compound & symmetry & method & result & experimental value \\
\hline
LaMg2MnGaP4 & P2_1/c & r2SCAN+rVV10 & formation energy -0.81 eV per atom & - \\
Th2ZrNbSb2 & Immm & r2SCAN meta-GGA & bulk modulus 107 GPa & - \\
BaGa2GeTe5 & C2 & r2SCAN meta-GGA & volume 34.6 Å³ per atom & - \\
BaMgVF6 & P2/m & r2SCAN+U & theoretical least direct gap 3.17 eV & - \\
CsMnIrH6 & P6_322 & r2SCAN meta-GGA & largest atomic moment 3.88 μB; magnetisation 0.00 T; lead of parallel spins over the best other order -23 meV per magnetic atom & - \\
Ta2ReC2 & I4/mmm & GGA-PBEsol & volume 11.8 Å³ per atom & - \\
Cr2Nb3N6 & P63/mcm & r2SCAN meta-GGA & formation energy -0.98 eV per atom & - \\
CaGa2As2 & R-3m & r2SCAN+rVV10 & density 4.83 g/cm³; energy above competing phases -22 meV/atom; cohesive energy 3.65 eV/atom & CaGa2As2 (trigonal): density 4.793 g/cm³ (200 K, calculated from X-ray cell) \\
AgTiVO5 & Pna2_1 & r2SCAN meta-GGA & formation energy -2.36 eV per atom & - \\
VSbP & Immm & r2SCAN+rVV10 & volume 18.8 Å³ per atom & - \\
TiBN2 & Pmc2_1 & r2SCAN meta-GGA & theoretical band gap 0.00 eV & - \\
Cu3SF & Pbcm & HSE06+D3 & theoretical band gap 1.42 eV & - \\